Calculated properties

Within hybrid DFT (HSE06), LaYLu$_{4}$N$_{6}$ [C2] (remark: doubtful: it includes the strain energy of another functional's geometry) is found to have an E$_{mix}$ (ref. LaY$_{5}$N$_{6}$ and LaLu$_{5}$N$_{6}$, both C2/m) of 2.298 meV atom⁻¹. Within DFT (r2SCAN), the (100) surface of CaGa$_{3}$Al [I4mm] (8.6 Å film) is found to have a mean NN distance of 2.724 Å, a slab thickness between the outermost nuclei of 6.832 Å and a minimum atomic pair distance r$_{min}$ of 2.543 Å. Within hybrid DFT (HSE06), a titanium atom occupying a gallium lattice site (Ti$_{\mathrm{Ga}}$) (site 2 of 2) in β-digallium triselenide (1 in 12) (remark: doubtful) is found to have a calculated maximum gap around the Fermi energy of 1.960 eV. As measured, undoped Ga2Se3 (β, Cc) has a band gap of 1.98 eV (300 K, electrical). A neutral cadmium monovacancy (V$_{\mathrm{Cd}}$) in Mg$_{2}$CdTeO$_{6}$ [R3] (40-atom cell) was studied in PBEsol+D3(BJ), where its total spin magnetic moment of the cell equals 1.999 Bohr magnetons and its highest spin magnetic moment among all atomic sites equals 0.302 Bohr magnetons. Within LDA+U, a thin (001)-oriented layer of SrMgZn (about 8 Å thick (on the ordered crystal's own axes), with Ca for the outermost Sr) is found to have a DOS within ~0.2 eV of E$_{F}$ of 0.711 states/eV per atom. Within hybrid DFT (HSE06), the (100) surface of Ni8SnAs2 [P-1] (4.1 Å film) is found to have a calculated band gap E$_{g}$ of 0.00 eV. The (001) surface of low-cristobalite beryllium fluoride (8.3 Å film) was studied in hybrid DFT (HSE06), where its ionisation energy equals 11.03 eV. A bismuth atom occupying a tungsten lattice site (Bi$_{\mathrm{W}}$) in Nb$_{4}$WC$_{2}$N$_{3}$ [P$\bar{6}$m2] (1 in 4) was studied in DFT-PBEsol, where its substitutional energy equals 6.20 eV. The (100) surface of YNiZnSi$_{2}$ [I$\bar{4}$m2] (5.9 Å film) was studied in DFT-PBEsol, where its calculated band gap E$_{g}$ equals 0.00 eV. A tungsten atom occupying a titanium lattice site (W$_{\mathrm{Ti}}$) in Heusler TiCo$_{2}$Al [Fm$\bar{3}$m] (12.5% W) was studied in PBEsol+SOC, where its DOS within ~0.4 eV of E$_{F}$ equals 0.601 states/eV per atom, its total spin magnetic moment of the cell equals 9.759 Bohr magnetons, its highest spin magnetic moment among all atomic sites equals 0.701 Bohr magnetons and its magnitude of the largest atomic orbital magnetic moment equals 0.041 Bohr magnetons. Within revTPSS, a mercury atom occupying a silver lattice site (Hg$_{\mathrm{Ag}}$) in Rb$_{2}$AgFeF$_{6}$ [Fm$\bar{3}$m] (1 in 4) (remark: not the ground state; doubtful: it includes the strain energy of another functional's geometry) is found to have a substitutional energy of 0.54 eV. Within DFT-PBEsol, a (010) film of BaSr2FeO5 (about 12 Å thick (on the ordered crystal's own axes), with Se for the outermost O) is found to have a mean NN distance of 2.196 Å, a geometric thickness (center to center of the outermost atoms) of 13.27 Å and a nearest-neighbour distance from a substitution site to the rest of the slab of 2.664 Å.